First-principles data

Crystal & Symmetry & Case & Functional & Remark & Result \\
\hline
polar orthorhombic (Pca21) HfO2 with La on 12.5% of the cation sites and compensating vacancies on 3.12% of the O sites & - & (111) film at 0% biaxial strain, one quasi-random Hf28La4O62 cell, single domain, axis 1 the long one and 3 along the polarization as counted from fluorite & r²SCAN & not checked against measurements & piezoelectric strain coefficient d33,f of a clamped thin film, normal to the film plane -0.87 pm/V \\
gas-phase reaction W(C2H4)(CO)5 → W(C2H4)(CO)4 + CO & - & - & PBE0-D3(BJ) & - & R(W-C_LG) in the reactant, LG = leaving group 2.042 angstrom; total Wiberg-Mayer bond order to the dissociating ligand 0.81; relaxed force constant of the cleaved bond, before cleavage 251 N/m; net Bader charge on the leaving group in the reactant -0.27 e; electronic bond dissociation energy without fragment relaxation 219 kJ/mol \\
the reaction Al(N(CH3)2)2(Cp)* → Al(N(CH3)2)2* + (Cp)* on Al/Sc-terminated Al3Sc(111) & - & - & RPBE//rev-vdW-DF2 & this method puts whole depositions too far uphill & reaction energy relative to isolated adsorbed species, without coadsorbate interactions -1.23 eV \\
Hf0.5Zr0.5O2:(Y,F) in the polar Pca2₁ phase, 6.25% cation-site Y and 3.12% anion-site F & - & stress-free, one quasi-random Hf15Zr15Y2O62F2 cell, single domain, axis 1 the long one and 3 along the polarization as counted from fluorite & HSE06 & not checked against measurements & elastic stiffness constant C11 352 GPa; elastic stiffness constant C22 399 GPa; elastic stiffness constant C33 394 GPa; elastic stiffness constant C23 130 GPa; elastic stiffness constant C13 101 GPa; elastic stiffness constant C12 136 GPa \\
H-passivated Si(110) with a single H bonded to every outermost Si atom & - & reaction Si-H* + PCl3 → Si-Cl* + PHCl2, 1.25 nm² cell & r2SCAN+rVV10 & not checked against measurements & reaction energy with the products still adsorbed, referenced to the separated reactants -0.83 eV; reaction energy from the separated reactants to the separated products -0.57 eV; desorption energy of the gaseous by-product 0.26 eV \\
wurtzite GaN with Sc on 41.7% of the cation sites & - & (0001) film at +3% biaxial strain, one quasi-random Ga28Sc20N48 cell, uniform polarization reversal through the layered hexagonal structure & r²SCAN & the same calculation in r2SCAN+rVV10 missed its lab check; real films switch at far lower fields & ideal coercive field from the steepest point of the switching energy profile, forward 12.9 MV/cm; intrinsic Ec from the steepest slope of the path (backward) 13.0 MV/cm \\
LiPt7 & Fm-3m, #225 & - & PBEsol & not checked against measurements & ρ₀λ product (constant mean free path approximation) 5.21 ×10⁻¹⁶ Ω m² \\
MoO2Cl adsorbed on Si-terminated hexagonal MoSi2(10-11) & - & - & rev-vdW-DF2 & this method missed its lab check & adsorption energy E_ads (negative = bound) -4.77 eV; ΔE_form (ref. Mo(s), HCl(g), H2O(g), H2(g)) -2.99 eV \\
a-Ga-Zn-O (cation ratio Ga:Zn = 2:1) & - & Ga atom (bonded to 4 O; 3.48 Å from the defect) at an O vacancy (charge +2; the missing O was bonded to 3 Ga; nearest metals Ga at 2.0 Å, Ga at 2.2 Å, Ga at 2.4 Å, Zn at 3.1 Å and Ga at 3.1 Å) & r²SCAN & not checked against measurements; a learned potential made the glass; without the cell's charged background, about 0.2 eV higher per unit of positive charge; with the core hole its sign may differ & Ga 1s BE shift (initial state only) vs. mean Ga BE of the defect-free film -0.04 eV; initial-state gallium 1s core-electron binding energy minus that of the same atom without the defect -0.06 eV \\
wurtzite AlN with B on 12.5% of the cation sites and Y on 12.5% of the cation sites & - & stress-free, one quasi-random Al36B6Y6N48 cell, uniform polarization reversal through the layered hexagonal structure & r2SCAN+rVV10 & - & volume per cation site (TS) 21.03 Å3; c/a ratio at the saddle point 1.273; computed bandgap (at the transition state) 2.9 eV \\
SiO2/GaN stack with interfaces on the polar GaN faces & - & O atom (bonded to 2 Si at 1.63 to 1.65 Å with an angle of 140°; 3.2 Å from the defect's centre; 2.3 Å into the amorphous SiO2 from the interface at the Ga face (0001) of GaN) at an O vacancy (charge 0; 4.4 Å into the amorphous SiO2 from the interface at the Ga face (0001) of GaN) in a stack & HSE06 ΔSCF & atoms' shifts narrowly missed their lab check; one small model of the interface & O 1s BE shift vs. the same atom without the defect 0.01 eV \\
wurtzite-structure AlN containing 16.7 at.% zinc and 16.7 at.% hafnium relative to total cations & - & (0001) film at +3% biaxial strain, one quasi-random Al32Zn8Hf8N48 cell, single domain & r2SCAN+rVV10 & - & clamped-ion contribution to the piezoelectric constant e33 -0.39 C m⁻²; e33^int 3.43 C m⁻²; clamped-ion component C33 of the elastic tensor 375 GPa \\
gas-phase ion-pair formation e⁻ + Ir(MeCp)(C2H4) → Ir(C2H4)⁺ + MeCp⁻ + e⁻ & - & - & B2GP-PLYP-D3(BJ)//ωB97X-D3(BJ) & not checked against measurements & thermochemical threshold at 0 K 10.13 eV \\
gaseous Ge(SiMe3)Cl3⁻ & - & doublet, anion of: trichloro(trimethylsilyl)germane & ωB97X-D3(BJ) & - & maximum bond angle θ(Cl-Ge-Si) 100 degrees \\
free-standing pristine h-BN monolayer with one In adatom & - & - & HSE06+rVV10 on r2SCAN+rVV10 geometries & the same calculation in r2SCAN+rVV10 missed its lab check & Eb at the lowest-energy site, relative to the free atom (positive = bound) 0.30 eV; transition-state energy relative to the isolated atom, for passage through the sheet 8.98 eV \\
gas-phase reaction MoO2HF → MoO2 + HF & - & - & r2SCAN-D4//PBE0-D3(BJ) & not checked against measurements & ΔH_298K for the reaction 320.7 kJ/mol \\
amorphous Al2O3 surface with an OH density of 7.2 nm⁻² & - & reaction O-H* + MoCl5 → O-MoCl4* + HCl at a full inhibitor layer of (dimethylamino)dimethyl(octyl)silane (bound by SiMe2(nOct)(NMe2) + H* → SiC10H23* + C2H7N; 2.7 per nm²), less one molecule per cell,, 1.11 nm² cell, gas at 10 Pa & transition-state theory on r2SCAN+rVV10 & not checked against measurements; energies may be too low, as the slab itself rearranged; one patch of a glass that a learned potential made; the slab has a lower form; with estimated vibrations & log10 of the net rate per site in s⁻¹ at 250 °C, for this reaction in the absence of competing ones -0.6; log10 of the net rate per site in s⁻¹ at 400 °C, for this reaction in the absence of competing ones -0.9; log10 of the net rate per site in s⁻¹ at 550 °C, for this reaction in the absence of competing ones -1.0 \\
amorphous multicomponent oxide with In, Ga and Zn cations in a mole ratio of 5:1:6 & - & O atom (bonded to 1 In, 1 Ga and 1 Zn; 2.87 Å from the defect) at an O vacancy holding one H (charge -1; as H on metal; the missing O was bonded to 1 In, 1 Ga and 1 Zn; nearest metals Ga at 1.8 Å, Zn at 2.1 Å, In at 2.7 Å, In at 3.0 Å and Zn at 3.0 Å) & LAK on r2SCAN geometries & such values missed their lab check; a learned potential made the glass; it may ionize in a larger cell; metals trap two of the electrons, and in HSE06 such forms are almost never as stable as charge +1; includes a lasting rearrangement of the glass; the sign means little, as η is near 1 & oxygen-17 quadrupolar coupling C_Q -4.01 MHz \\
free-standing (010) slab of antipolar orthorhombic (Pbca) ZrO2 with 6 cation layers & - & indexed on a 10.1 × 5.3 × 5.1 Å cell, at +3% biaxial strain, bare & one-shot HSE06 on r2SCAN+rVV10 orbitals and geometries & not checked against measurements; it may have no barrier to the lower form; only metastable; the k-mesh can miss a band edge & ionisation energy (mean of both faces) 8.92 eV; average electron affinity (EA) of the top and bottom surfaces 3.55 eV; computed bandgap (counting any surface states) 5.4 eV \\
TiN(111), with a full layer of O in the places of the next N, and H on one O in three & - & reaction O-H* + HfCp2Cl2 → O-Hf(C5H5)2Cl* + HCl (HfCp2Cl2 = dichlorobis(cyclopentadienyl)hafnium), 0.93 nm² cell & rev-vdW-DF2//r2SCAN+rVV10 & not checked against measurements & reaction energy with the products still adsorbed, referenced to the separated reactants 0.26 eV; reaction energy from the separated reactants to the separated products 0.68 eV; desorption energy of the gaseous by-product 0.42 eV \\
the reaction cyclo[CCCH2CH2CHCHCH2CH2]* + O* → cyclo[CCCH2CH2CHCHCH2CH]* + OH* on Ru(0001) & - & - & rev-vdW-DF2 & this method missed its lab check & energy barrier measured from the isolated adsorbed reactants 1.41 eV \\
alpha-quartz SiO2 & - & Y_Si, charge 0, spin 1/2, about C1 symmetry, nucleus: Si with 4 O at 1.60 to 1.67 Å, 1.67 Å from the atom with the most spin & HSE06 & - & spin density integrated over the atom's Voronoi cell -0.003 electrons; s-projected spin magnetization within the atom's PAW sphere -0.004 electrons; Np↑ − Np↓ in the atom's PAW sphere -0.009 electrons; d-projected spin magnetization within the atom's PAW sphere 0.003 electrons \\
fluorine substituting for oxygen in amorphous indium gallium oxide with In:Ga = 1:1 & - & at an O site originally bonded to Ga at 1.84 Å, Ga at 1.84 Å, In at 2.18 Å, Fermi level at the conduction band minimum, against ½F2 and ½O2 & HISS & a learned potential made the glass; not checked against measurements; one site in one model & energy of formation for charge state +1 0.09 eV; energy of formation for charge state -1 0.78 eV \\
amorphous InGaZnO4 (cooled at 270 K/ps) & - & O atom (bonded to 2 Ga and 1 Zn at 1.80 to 1.97 Å), defect-free, quenched sample 3 & r²SCAN & such values missed their lab check; a learned potential made the glass & oxygen-17 quadrupolar coupling C_Q 5.12 MHz; electric field gradient asymmetry parameter 0.34 \\